According to HSE06, Cd on Ga's site next to P on N's site in wurtzite GaN in P63mc (charge 0, spin 1/2, about Cs symmetry, nucleus: Ga with 4 N at 1.92 to 1.96 Å, 5.04 Å from the atom with the most spin, mean of 2 alike) (remark: rough, as it's sensitive to the k-mesh; the isotropic part lacks core polarization) has a principal value of A(⁶⁹Ga) closest to zero of -7.91 MHz, an intermediate-magnitude principal value of the ⁶⁹Ga hyperfine tensor of -12.1 MHz and a ⁶⁹Ga principal hyperfine coupling constant (largest in magnitude) of -14.0 MHz.

According to HSE06, a C–Zn defect pair (C$_{O}$–Zn$_{Ga}$) in monoclinic gallium oxide (charge 0, spin 1/2, on the Ga site with 4 O at a mean 1.84 Å and the O site with 3 Ga at a mean 1.87 Å, about C1 symmetry, nucleus: Ga with 3 O at 1.84 to 1.88 Å and 1 C at 1.99 Å, 1.99 Å from the atom with the most spin) (remark: the isotropic part lacks core polarization) has a principal value of A(⁶⁹Ga) closest to zero of 7.74 MHz, an intermediate-magnitude principal value of the ⁶⁹Ga hyperfine tensor of -26.4 MHz and a ⁶⁹Ga principal hyperfine coupling constant (largest in magnitude) of -29.2 MHz.